Relaxed structures from a DFT study of Al3Sc (Pm-3m); L12 structure, under a constant hydrostatic tension of 2 GPa, in shear on (111) along [11-2]

They can include metastable forms, forms that only their symmetry keeps from distorting, and reference structures, such as a clean host or a free molecule. Many lattices were held, and may come from another functional.

The crystal (Al3Sc), relaxed in r2SCAN with the lattice free, under a hydrostatic tension of 2 GPa:
{"group": "Pm-3m", "cell": {"a": 4.113}, "sites": [["Al", "3c", 0, 0.5, 0.5], ["Sc", "1a", 0, 0, 0]]}

The crystal (Al3Sc), relaxed in r2SCAN with its shear strain held at 1.4% and its other strains free, under a hydrostatic tension of 2 GPa:
{"group": "C2/m", "cell": {"a": 5.856, "b": 5.817, "c": 4.086, "beta": 90.24}, "sites": [["Al", "2b", 0, 0.5, 0], ["Al", "4f", 0.25, 0.25, 0.5], ["Sc", "2a", 0, 0, 0]]}

The crystal (Al3Sc), relaxed in r2SCAN with its shear strain held at 3.5% and its other strains free, under a hydrostatic tension of 2 GPa:
{"group": "C2/m", "cell": {"a": 5.918, "b": 5.817, "c": 4.046, "beta": 90.56}, "sites": [["Al", "2b", 0, 0.5, 0], ["Al", "4f", 0.25, 0.25, 0.5], ["Sc", "2a", 0, 0, 0]]}

The crystal (Al3Sc), relaxed in r2SCAN with its shear strain held at 7% and its other strains free, under a hydrostatic tension of 2 GPa:
{"group": "C2/m", "cell": {"a": 6.03, "b": 5.814, "c": 3.983, "beta": 90.91}, "sites": [["Al", "2b", 0, 0.5, 0], ["Al", "4f", 0.25, 0.25, 0.5], ["Sc", "2a", 0, 0, 0]]}

The crystal (Al3Sc), relaxed in r2SCAN with its shear strain held at 10.5% and its other strains free, under a hydrostatic tension of 2 GPa:
{"group": "C2/m", "cell": {"a": 6.16, "b": 5.8, "c": 3.926, "beta": 90.99}, "sites": [["Al", "2b", 0, 0.5, 0], ["Al", "4f", 0.25, 0.25, 0.5], ["Sc", "2a", 0, 0, 0]]}

The crystal (Al3Sc), relaxed in r2SCAN with its shear strain held at 14% and its other strains free, under a hydrostatic tension of 2 GPa:
{"group": "C2/m", "cell": {"a": 6.305, "b": 5.775, "c": 3.879, "beta": 90.89}, "sites": [["Al", "2b", 0, 0.5, 0], ["Al", "4f", 0.25, 0.25, 0.5], ["Sc", "2a", 0, 0, 0]]}

The crystal (Al3Sc), relaxed in r2SCAN with its shear strain held at 17.5% and its other strains free, under a hydrostatic tension of 2 GPa:
{"group": "C2/m", "cell": {"a": 6.445, "b": 5.76, "c": 3.829, "beta": 90.81}, "sites": [["Al", "2b", 0, 0.5, 0], ["Al", "4f", 0.25, 0.25, 0.5], ["Sc", "2a", 0, 0, 0]]}

The crystal (Al3Sc), relaxed in r2SCAN with its shear strain held at 12.25% and its other strains free, under a hydrostatic tension of 2 GPa:
{"group": "C2/m", "cell": {"a": 6.232, "b": 5.787, "c": 3.902, "beta": 90.95}, "sites": [["Al", "2b", 0, 0.5, 0], ["Al", "4f", 0.25, 0.25, 0.5], ["Sc", "2a", 0, 0, 0]]}

The crystal (Al3Sc), relaxed in r2SCAN with its shear strain held at 24.5% and its other strains free, under a hydrostatic tension of 2 GPa:
{"group": "C2/m", "cell": {"a": 6.715, "b": 5.748, "c": 3.723, "beta": 90.46}, "sites": [["Al", "2b", 0, 0.5, 0], ["Al", "4f", 0.25, 0.25, 0.5], ["Sc", "2a", 0, 0, 0]]}

The crystal (Al3Sc), relaxed in r2SCAN with its shear strain held at 22.75% and its other strains free, under a hydrostatic tension of 2 GPa:
{"group": "C2/m", "cell": {"a": 6.652, "b": 5.745, "c": 3.753, "beta": 90.57}, "sites": [["Al", "2b", 0, 0.5, 0], ["Al", "4f", 0.25, 0.25, 0.5], ["Sc", "2a", 0, 0, 0]]}

The crystal (Al3Sc), relaxed in r2SCAN with its shear strain held at 21% and its other strains free, under a hydrostatic tension of 2 GPa:
{"group": "C2/m", "cell": {"a": 6.584, "b": 5.749, "c": 3.778, "beta": 90.66}, "sites": [["Al", "2b", 0, 0.5, 0], ["Al", "4f", 0.25, 0.25, 0.5], ["Sc", "2a", 0, 0, 0]]}

The crystal (Al3Sc), relaxed in PBEsol with the lattice free, under a hydrostatic tension of 2 GPa:
{"group": "Pm-3m", "cell": {"a": 4.104}, "sites": [["Al", "3c", 0, 0.5, 0.5], ["Sc", "1a", 0, 0, 0]]}

The crystal (Al3Sc), relaxed in PBEsol with its shear strain held at 1.4% and its other strains free, under a hydrostatic tension of 2 GPa:
{"group": "C2/m", "cell": {"a": 5.843, "b": 5.804, "c": 4.077, "beta": 90.25}, "sites": [["Al", "2b", 0, 0.5, 0], ["Al", "4f", 0.25, 0.25, 0.5], ["Sc", "2a", 0, 0, 0]]}

The crystal (Al3Sc), relaxed in PBEsol with its shear strain held at 3.5% and its other strains free, under a hydrostatic tension of 2 GPa:
{"group": "C2/m", "cell": {"a": 5.905, "b": 5.804, "c": 4.038, "beta": 90.56}, "sites": [["Al", "2b", 0, 0.5, 0], ["Al", "4f", 0.25, 0.25, 0.5], ["Sc", "2a", 0, 0, 0]]}

The crystal (Al3Sc), relaxed in PBEsol with its shear strain held at 7% and its other strains free, under a hydrostatic tension of 2 GPa:
{"group": "C2/m", "cell": {"a": 6.018, "b": 5.801, "c": 3.975, "beta": 90.91}, "sites": [["Al", "2b", 0, 0.5, 0], ["Al", "4f", 0.25, 0.25, 0.5], ["Sc", "2a", 0, 0, 0]]}

The crystal (Al3Sc), relaxed in PBEsol with its shear strain held at 10.5% and its other strains free, under a hydrostatic tension of 2 GPa:
{"group": "C2/m", "cell": {"a": 6.148, "b": 5.787, "c": 3.919, "beta": 91.0}, "sites": [["Al", "2b", 0, 0.5, 0], ["Al", "4f", 0.25, 0.25, 0.5], ["Sc", "2a", 0, 0, 0]]}

The crystal (Al3Sc), relaxed in PBEsol with its shear strain held at 14% and its other strains free, under a hydrostatic tension of 2 GPa:
{"group": "C2/m", "cell": {"a": 6.294, "b": 5.761, "c": 3.872, "beta": 90.89}, "sites": [["Al", "2b", 0, 0.5, 0], ["Al", "4f", 0.25, 0.25, 0.5], ["Sc", "2a", 0, 0, 0]]}

The crystal (Al3Sc), relaxed in PBEsol with its shear strain held at 17.5% and its other strains free, under a hydrostatic tension of 2 GPa:
{"group": "C2/m", "cell": {"a": 6.435, "b": 5.746, "c": 3.823, "beta": 90.8}, "sites": [["Al", "2b", 0, 0.5, 0], ["Al", "4f", 0.25, 0.25, 0.5], ["Sc", "2a", 0, 0, 0]]}

The crystal (Al3Sc), relaxed in PBEsol with its shear strain held at 12.25% and its other strains free, under a hydrostatic tension of 2 GPa:
{"group": "C2/m", "cell": {"a": 6.22, "b": 5.774, "c": 3.895, "beta": 90.95}, "sites": [["Al", "2b", 0, 0.5, 0], ["Al", "4f", 0.25, 0.25, 0.5], ["Sc", "2a", 0, 0, 0]]}

The crystal (Al3Sc), relaxed in PBEsol with its shear strain held at 13.13% and its other strains free, under a hydrostatic tension of 2 GPa:
{"group": "C2/m", "cell": {"a": 6.257, "b": 5.768, "c": 3.883, "beta": 90.92}, "sites": [["Al", "2b", 0, 0.5, 0], ["Al", "4f", 0.25, 0.25, 0.5], ["Sc", "2a", 0, 0, 0]]}

The crystal (Al3Sc), relaxed in PBEsol with its shear strain held at 24.5% and its other strains free, under a hydrostatic tension of 2 GPa:
{"group": "C2/m", "cell": {"a": 6.704, "b": 5.738, "c": 3.718, "beta": 90.45}, "sites": [["Al", "2b", 0, 0.5, 0], ["Al", "4f", 0.25, 0.25, 0.5], ["Sc", "2a", 0, 0, 0]]}

The crystal (Al3Sc), relaxed in PBEsol with its shear strain held at 22.75% and its other strains free, under a hydrostatic tension of 2 GPa:
{"group": "C2/m", "cell": {"a": 6.642, "b": 5.733, "c": 3.747, "beta": 90.56}, "sites": [["Al", "2b", 0, 0.5, 0], ["Al", "4f", 0.25, 0.25, 0.5], ["Sc", "2a", 0, 0, 0]]}

The crystal (Al3Sc), relaxed in PBEsol with its shear strain held at 21% and its other strains free, under a hydrostatic tension of 2 GPa:
{"group": "C2/m", "cell": {"a": 6.573, "b": 5.736, "c": 3.773, "beta": 90.65}, "sites": [["Al", "2b", 0, 0.5, 0], ["Al", "4f", 0.25, 0.25, 0.5], ["Sc", "2a", 0, 0, 0]]}

The crystal (Al3Sc), relaxed in RPBE with the lattice free, under a hydrostatic tension of 2 GPa:
{"group": "Pm-3m", "cell": {"a": 4.171}, "sites": [["Al", "3c", 0, 0.5, 0.5], ["Sc", "1a", 0, 0, 0]]}

The crystal (Al3Sc), relaxed in RPBE with its shear strain held at 1.4% and its other strains free, under a hydrostatic tension of 2 GPa:
{"group": "C2/m", "cell": {"a": 5.939, "b": 5.898, "c": 4.144, "beta": 90.26}, "sites": [["Al", "2b", 0, 0.5, 0], ["Al", "4f", 0.25, 0.25, 0.5], ["Sc", "2a", 0, 0, 0]]}

The crystal (Al3Sc), relaxed in RPBE with its shear strain held at 3.5% and its other strains free, under a hydrostatic tension of 2 GPa:
{"group": "C2/m", "cell": {"a": 6.003, "b": 5.896, "c": 4.105, "beta": 90.59}, "sites": [["Al", "2b", 0, 0.5, 0], ["Al", "4f", 0.25, 0.25, 0.5], ["Sc", "2a", 0, 0, 0]]}

The crystal (Al3Sc), relaxed in RPBE with its shear strain held at 7% and its other strains free, under a hydrostatic tension of 2 GPa:
{"group": "C2/m", "cell": {"a": 6.119, "b": 5.891, "c": 4.043, "beta": 90.95}, "sites": [["Al", "2b", 0, 0.5, 0], ["Al", "4f", 0.25, 0.25, 0.5], ["Sc", "2a", 0, 0, 0]]}

The crystal (Al3Sc), relaxed in RPBE with its shear strain held at 10.5% and its other strains free, under a hydrostatic tension of 2 GPa:
{"group": "C2/m", "cell": {"a": 6.258, "b": 5.869, "c": 3.99, "beta": 91.0}, "sites": [["Al", "2b", 0, 0.5, 0], ["Al", "4f", 0.25, 0.25, 0.5], ["Sc", "2a", 0, 0, 0]]}

The crystal (Al3Sc), relaxed in RPBE with its shear strain held at 14% and its other strains free, under a hydrostatic tension of 2 GPa:
{"group": "C2/m", "cell": {"a": 6.409, "b": 5.841, "c": 3.944, "beta": 90.9}, "sites": [["Al", "2b", 0, 0.5, 0], ["Al", "4f", 0.25, 0.25, 0.5], ["Sc", "2a", 0, 0, 0]]}

The crystal (Al3Sc), relaxed in RPBE with its shear strain held at 17.5% and its other strains free, under a hydrostatic tension of 2 GPa:
{"group": "C2/m", "cell": {"a": 6.552, "b": 5.825, "c": 3.895, "beta": 90.82}, "sites": [["Al", "2b", 0, 0.5, 0], ["Al", "4f", 0.25, 0.25, 0.5], ["Sc", "2a", 0, 0, 0]]}

The crystal (Al3Sc), relaxed in RPBE with its shear strain held at 12.25% and its other strains free, under a hydrostatic tension of 2 GPa:
{"group": "C2/m", "cell": {"a": 6.335, "b": 5.853, "c": 3.968, "beta": 90.94}, "sites": [["Al", "2b", 0, 0.5, 0], ["Al", "4f", 0.25, 0.25, 0.5], ["Sc", "2a", 0, 0, 0]]}

The crystal (Al3Sc), relaxed in RPBE with its shear strain held at 24.5% and its other strains free, under a hydrostatic tension of 2 GPa:
{"group": "C2/m", "cell": {"a": 6.83, "b": 5.812, "c": 3.791, "beta": 90.5}, "sites": [["Al", "2b", 0, 0.5, 0], ["Al", "4f", 0.25, 0.25, 0.5], ["Sc", "2a", 0, 0, 0]]}

The crystal (Al3Sc), relaxed in RPBE with its shear strain held at 22.75% and its other strains free, under a hydrostatic tension of 2 GPa:
{"group": "C2/m", "cell": {"a": 6.765, "b": 5.809, "c": 3.819, "beta": 90.59}, "sites": [["Al", "2b", 0, 0.5, 0], ["Al", "4f", 0.25, 0.25, 0.5], ["Sc", "2a", 0, 0, 0]]}

The crystal (Al3Sc), relaxed in RPBE with its shear strain held at 21% and its other strains free, under a hydrostatic tension of 2 GPa:
{"group": "C2/m", "cell": {"a": 6.694, "b": 5.814, "c": 3.845, "beta": 90.68}, "sites": [["Al", "2b", 0, 0.5, 0], ["Al", "4f", 0.25, 0.25, 0.5], ["Sc", "2a", 0, 0, 0]]}
